## (101)-oriented GaRuSr surface (P4/nmm, No. 129), 11.3 Å film
DFT-HSE06 results
remark: doubtful: it includes the strain energy of another functional's geometry
surface energy: 1.08 J/m^2

## ZnMgO2 (P-421m, No. 113), v_O (q = 0) (next to 3 Mg and 1 Zn), 32-atom cell, from the pure elements
MACE-MPA-0 (machine-learned potential) results
E_form: 5.96 eV